First-principles data

formula	symmetry	case	method	remark	result
BaSrZn2Sn2	P-3m1	(11-20) surface, 4.6 Å film	optB88-vdW	-	calculated bandgap 0.3 eV
orthorhombic Ga2 Ge1 Rh5	Pbam, no. 55	neutral missing Ga atom (v_{Ga}), 32-atom supercell, referenced to the pure elements	r2SCAN+rVV10	doubtful: it includes the strain energy of another functional's geometry	defect formation enthalpy ΔHf 3.5 eV